Calculated properties

reaction Cu(P(CH3)3)(Cp)* → Cu(Cp)* + P(CH3)3* on Al-terminated θ-CuAl2(001) precovered with 16.4 H per nm², slab cell with a surface area of 1.83 nm² / r2SCAN+rVV10//rev-vdW-DF2 (remark: the same calculation in rev-vdW-DF2 missed its lab check on clean surfaces' barriers; the surface itself rearranges; the layer rearranges into a higher form than its reference, and a lower one may exist; may include a further rebuilding of the surface) / energy barrier for the surface reaction from the adsorbed initial state 0.51 eV / apparent activation barrier, referenced to the gas-phase reactant -0.61 eV / TS energy shift, covered minus clean surface, gas-referenced 0.78 eV
surface reaction CH₃OH_ads → CH₃O_ads + H_ads on Ru(0001) with 5.9 × 10¹⁴ cm⁻² of preadsorbed CH₃, slab cell with a surface area of 1.02 nm² / rev-vdW-DF2 (remark: this method missed its lab check on clean surfaces' barriers) / energy barrier for the surface reaction from the adsorbed initial state 0.55 eV / reverse activation barrier from the separately adsorbed products 1.09 eV / TS energy shift, covered minus clean surface, gas-referenced 0.10 eV
reaction Ti(CH3)2Cp2* → Ti(CH3)2(Cp)* + (Cp)* on Si-terminated C54-TiSi2(111) precovered with 8.8 Si per nm², slab cell with a surface area of 1.82 nm² / r2SCAN+rVV10//rev-vdW-DF2 (remark: the same calculation in rev-vdW-DF2 missed its lab check on clean surfaces' barriers; a pose with a barely broken bond is lower; an adsorbed state may be short-lived; the search may have missed a lower arrangement of the layer) / energy barrier for the surface reaction from the adsorbed initial state 1.26 eV
hydrogen loss from adsorbed HCOOH (HCOOH* → HCOO* + H*) on the Rh(111) slab carrying 1.9 preadsorbed C5H4Me groups per nm², slab cell with a surface area of 1.57 nm² / RPBE//rev-vdW-DF2 (remark: the reactant is unbound in this method, so this means little) / energy barrier for the surface reaction from the adsorbed initial state 0.26 eV
surface reaction SiH₃N(CH₃)₂* → SiH₂N(CH₃)₂* + H* over NiSi(111) (Ni/Si termination) at a Me-amd coverage of 1.9 per nm², 1.54 nm² cell, Me-amd: N,N'-dimethylacetamidinate / RPBE//rev-vdW-DF2 (remark: the layer rearranges into a higher form than its reference, and a lower one may exist; an adsorbed state may be short-lived; the search may have missed a lower arrangement of the layer; the reactant is unbound in this method, so this means little) / energy barrier for the surface reaction from the adsorbed initial state 0.32 eV
elementary step MeCpH* → (MeCp)* + H* on Ir(100), MeCpH: 1-methylcyclopentadiene / RPBE//rev-vdW-DF2 / energy barrier for the surface reaction from the adsorbed initial state 0.36 eV / apparent activation barrier, referenced to the gas-phase reactant -1.03 eV
reaction MoO2(acac)2* → MoO2(acac)* + acac* on Mo(110) precovered with 14.3 Al per nm², 1.75 nm² cell, acac: acetylacetonate / optB88-vdW//rev-vdW-DF2 (remark: the same calculation in rev-vdW-DF2 missed its lab check on clean surfaces' barriers; the barrier may be too high, as the path starts above the reactants' lowest state; a lower path, on which other bonds change too, may exist; only an estimate, as no saddle converged; further bonds break past the saddle) / energy barrier for the surface reaction from the adsorbed initial state 1.70 eV / apparent activation barrier, referenced to the gas-phase reactant -3.70 eV / TS energy shift, covered minus clean surface, gas-referenced 2.22 eV
Al(C₂H₅)₃* → Al(C₂H₅)₂* + C₂H₅* on Al/Ru-terminated RuAl(110) / optB88-vdW//rev-vdW-DF2 (remark: the same calculation in rev-vdW-DF2 missed its lab check) / energy barrier for the surface reaction from the adsorbed initial state 0.41 eV / apparent activation barrier, referenced to the gas-phase reactant -1.90 eV
Al(CH₃)Cl* dissociation to Al(CH₃)* + Cl* on the (110) face of Al-terminated D0₂₃ (ZrAl3-type) ZrAl₃ / r2SCAN+rVV10//rev-vdW-DF2 (remark: the same calculation in rev-vdW-DF2 missed its lab check) / energy barrier for the surface reaction from the adsorbed initial state 0.16 eV
CH₂CC(ads) → CH₂(ads) + C2(ads) on NiAl(100) with Al termination / r2SCAN+rVV10//rev-vdW-DF2 (remark: the same calculation in rev-vdW-DF2 missed its lab check) / energy barrier for the surface reaction from the adsorbed initial state 1.80 eV